1. β-Si<sub>3</sub>N<sub>4</sub>, Y replacing Si (Y<sub>Si</sub>), in the q = -1 charge state: HSE (remark: its small supercell probably lowers the symmetry) separation between the yttrium atom and each of its 2 nearest nitrogen atoms 2.09 Å, radial force constant k<sub>r</sub> between Y and each of its 2 nearest N neighbours 15.2 eV/Å², Y–N distance (3rd nearest N atom) 2.10 Å, Y–N stretching force constant for the 3rd nearest N atom 14.3 eV/Å², Y–N distance (4th nearest N atom) 2.12 Å, bond-stretching force constant k between Y and its 4th closest N atom 13.4 eV/Å²